First-principles data

DFT (r2SCAN) gives monoclinic Nb$_{2}$Ru$_{3}$Zn$_{2}$ (space group C2/m, no. 12) a quadrupole coupling size (Zn) of 13.7 MHz and a highest NQR line (Zn) of 3.72 MHz.
r2SCAN+U gives rhombohedral Cu$_{3}$Ni(OH)$_{6}$Cl$_{2}$ (space group R$\bar{3}$m, no. 166) a quadrupole coupling size (Ni) of 0.983 MHz, a highest NQR line (Ni) of 0.508 MHz, a field gradient Vzz (O) of 8.08 ×10²¹ V/m², a field gradient's asymmetry (O) of 0.67, a quadrupole coupling size (O) of 5.00 MHz and a highest NQR line (O) of 1.40 MHz.
r2SCAN+U+rVV10 gives CuMoTeO6 (space group P21212) a quadrupole coupling size (Mo) of 5.27 MHz, a highest NQR line (Mo) of 1.49 MHz, a field gradient Vzz (Te) of -50.5 ×10²¹ V/m² and a field gradient's asymmetry (Te) of 0.74.
DFT (r2SCAN) gives orthorhombic SrCa$_{2}$MoN$_{4}$ (space group Pbca, no. 61) a quadrupole coupling size (Mo) of 1.14 MHz and a highest NQR line (Mo) of 0.302 MHz.
r2SCAN+U predicts that tetragonal spinel CuCr$_{2}$O$_{4}$ has a quadrupole coupling size (Cr) of 5.13 MHz, a highest NQR line (Cr) of 2.65 MHz, a field gradient Vzz (O) of 2.79 ×10²¹ V/m², a field gradient's asymmetry (O) of 0.31, a quadrupole coupling size (O) of 1.73 MHz and a highest NQR line (O) of 0.509 MHz.
DFT (r2SCAN) predicts that tetragonal Sc$_{3}$Co$_{2}$Ni (space group P4/mmm, no. 123) has a quadrupole coupling size (Ni) of 3.01 MHz and a highest NQR line (Ni) of 1.51 MHz.
DFT (r2SCAN) predicts that rhombohedral NaCa$_{3}$OsO$_{6}$ (space group R$\bar{3}$c, no. 167) has a quadrupole coupling size (Ca) of 2.19 MHz, a highest NQR line (Ca) of 0.452 MHz, a field gradient Vzz (O) of 5.60 ×10²¹ V/m², a field gradient's asymmetry (O) of 0.15, a quadrupole coupling size (O) of 3.47 MHz and a highest NQR line (O) of 1.04 MHz.
r2SCAN+U+rVV10 gives monoclinic MnNbCl$_{6}$ (space group C2/c, no. 15) a quadrupole coupling size (Nb) of 87.9 MHz and a highest NQR line (Nb) of 14.7 MHz.